Computed values

We ran GW (G0W0@r2SCAN) on ordered Ge0.5Si0.5C (space group P-4m2) (under 2 GPa) and found that its theoretical smallest direct gap is 2.781 eV.
We ran TASK on Cd3ZnSe3Te (space group Cm) (under 3 GPa) and found that its theoretical smallest direct gap is 1.896 eV.
We ran TASK on BeZnSi2P4 (space group I-4) and found that its theoretical smallest direct gap is 1.983 eV.
We ran PBE0 on Sc2SiGeSe6 (space group R3) and found that its theoretical smallest direct gap is 2.770 eV.